First-principles data

| Formula | Space group | Case | Functional | Remark | Substitution energy [eV] |
|---|---|---|---|---|---|
| Sc2TiRh5B2 | P4/mbm | La substituting for Sc, 1 in 8 | HSE | - | 2.13 |
| CrCo5As | P4/mmm | Rh substituting for Co (12-fold site), 1 in 20 | TM | doubtful: it includes the strain energy of another functional's geometry | 0.08 |
| Cu3Au-type TiIr₃ | - | substitutional Nb on the Ti site (NbTi), site fraction 1/8 | HSE | - | 0.12 |
| CoNi₇Si₂Ge₂ | #6 | substitutional Fe on the Ni site (FeNi) (next to 1 Co, 1 Ge, 7 Ni and 4 Si), site fraction 1/14 | optB88-vdW | doubtful: it includes the strain energy of another functional's geometry | 0.46 |
| HfZr₂Ti₅N₄ | #25 | substitutional C on the N site (CN) (next to 1 Hf and 5 Ti), site fraction 1/12 | r²SCAN | - | 1.83 |
| SrWGaO₅ | #15 | substitutional vanadium on the W site, site fraction 1/4 | r2SCAN+D3(BJ) | doubtful: it includes the strain energy of another functional's geometry | -2.78 |
| Al₇P₂AsSb₄ | #160 | substitutional Sn on the Sb site (SnSb) (site 1 of 4), site fraction 1/16 | r2SCAN+D3(BJ) | doubtful: it includes the strain energy of another functional's geometry | 1.21 |
| Y₃Pt₂Au₃ | #157 | substitutional Gd on the Y site (GdY), site fraction 1/9 | HSE | - | 0.25 |